1. a-InGaZnO4 at a low density of 5.53 g/cm³, Zn atom (bonded to 4 O; 3.59 Å from the defect) at an O vacancy (charge 0; the missing O was bonded to 2 In and 2 Zn; nearest metals In at 1.6 Å, In at 1.9 Å, Zn at 2.4 Å, Zn at 3.1 Å and Ga at 3.6 Å): HSE06 on r2SCAN geometries (remark: such values missed their lab check; a learned potential made the glass) quadrupole coupling C_Q of ⁶⁷Zn 37.3 MHz